Calculated properties

At the r²SCAN level, a Mg–K defect pair (Mg_Si–K_i) in alpha-quartz SiO2 (charge -1, atom: O with 1 Si at 1.55 Å, 1 Mg at 1.87 Å and 1 K at 2.82 Å, 1.9 Å from the defect) shows a ground-state partial charge on oxygen from Bader analysis of -1.59 e and a Δq_Bader(O) relative to the pristine bulk of 0.03 e.
At the r²SCAN on r²SCAN+rVV10 geometries level, a surface O atom (bonded to 3 Hf, and to Hf of the adsorbate; 1.4 Å below the adsorbate-free surface's top heavy atom) beside reacted HfBr4 (split into Br3Hf (on Hf and O) and Br (on Hf)) on (-111)-oriented monoclinic HfO2 after surface hydroxylation (2.3 × 10¹⁴ terminal and 2.3 × 10¹⁴ bridging OH groups/cm²) (at a coverage of 0.76/nm²) (remark: other products may be lower) shows an initial-state Bader charge of O (no core hole) of -1.33 e and a Bader charge of O with the core hole (hole charge included) of -0.82 e.